- La-Ni-Ag compound La4NiAg [F-43m, cubic], (100)-oriented surface, spin polarisation off: r²SCAN surface energy γ 0.85 J m⁻²
- zinc osmium tungsten oxide (Zn3OsW4O16) [P2/c, monoclinic]: r2SCAN+U ΔHf -1.92 eV/atom
- Cd10P2O4S9F4 [I-4, tetragonal]: r2SCAN+rVV10 mean atomic volume 20.8 A^3/atom
- lutetium scandium rhenium nitride (Lu2Sc4ReN8) [C2/m, monoclinic]: r²SCAN ΔHf -1.63 eV/atom
- platinum gallium germanide (Pt2Ga3Ge) [Pn-3m, cubic]: r²SCAN mean atomic volume 17.6 A^3/atom
- La2NS [P63/mmc, hexagonal], (11-28)-oriented surface: r²SCAN surface energy γ 0.94 J m⁻²
- Mg-Sn compound Mg5Sn2 [Ibam, orthorhombic], H(i): r²SCAN Eb of one added H atom -0.02 eV, partial atomic volume of a single added H atom 2.4 Å^3, change in total magnetization of the cell upon insertion of one H atom 0.00 Bohr magnetons
- GSO (gadolinium oxyorthosilicate): r²SCAN density 6.77 g cm⁻³, ΔE vs. competing phases -39 meV/atom, cohesive energy 6.93 eV/atom; vs observed: density 6.71 g/cm³
- Ti2HgBC [R-3m, rhombohedral], spin polarisation off: r²SCAN density 8.44 g cm⁻³, cohesive energy 5.53 eV/atom, DOS at EF 0.225 per eV per atom
- lanthanum bismuth oxide (La2BiO2) [Cmme, orthorhombic], (101)-oriented surface: r²SCAN surface energy γ 0.71 J m⁻²
- potassium yttrium germanide (KY4Ge5) [Pmma, orthorhombic]: r²SCAN site magnetic moment (max.) 0.01 Bohr magnetons, μ0M 0.01 T, magnitude of the spin polarisation P at the Fermi energy 0.00 %
- NaMgAuSnO4 [P21/c, monoclinic]: r²SCAN total magnetic moment per atom 0.00 μB per atom